Simulation summary

At the r2SCAN meta-GGA level, rhombohedral BaGa2B2S7 (R32, #155) shows an atomic volume of 28.2 Å³ per atom.
According to DFT (PBEsol), tetragonal GdAgOSe (P4/nmm, #129) has an atomic volume of 17.9 Å³ per atom.
At the PET-OMat-S (machine-learned potential) level, tetragonal FeGaAl (I4mm, #107) shows an atomic volume of 13.0 Å³ per atom.
At the DFT (PBEsol) level, tetragonal Pb2TiTaO6 (P4/mmm, #123) shows an atomic volume of 12.7 Å³ per atom.